Computed values

r2SCAN on HSE06 geometries gives Ga-site B complexed with Ga-site B (B_Ga–B_Ga) in wurtzite gallium mononitride (P63mc, No. 186) (charge +1, spin 1/2, about C1 symmetry, nucleus: Ga with 4 N at 1.93 to 2.00 Å, 2.0 Å from the atom with the most spin) (remark: the isotropic part lacks core polarization; in a test radical the isotropic part was over 25% off the all-electron value) an isotropic hyperfine parameter a(⁶⁹Ga) of -99.3 MHz and an anisotropic part (A∥ − a_iso)/2 of the ⁶⁹Ga hyperfine interaction of -1.75 MHz.